Simulation summary

[r²SCAN] Co2NiO4Si (Fmm2): largest local spin magnetic moment μ_spin = 2.380 Bohr magnetons
[r2SCAN+rVV10] RhCuF6 (rhodium copper fluoride) (C2/m), C2/m-ordered, unlike-pair fraction 100%: largest local spin magnetic moment μ_spin = 0.824 Bohr magnetons
[HSE] ZnV2O4 (zinc vanadium oxide) (R3m), FM: largest local spin magnetic moment μ_spin = 1.894 Bohr magnetons [experiment: ZnV2O4 (spinel): ordered moment = 0.6 μB (for V, approximate, below Néel temperature)]
[N12-SX] C14H24N2NiO15P4 (C2/c), +2% biaxial strain in the (001) plane: largest local spin magnetic moment μ_spin = 1.703 Bohr magnetons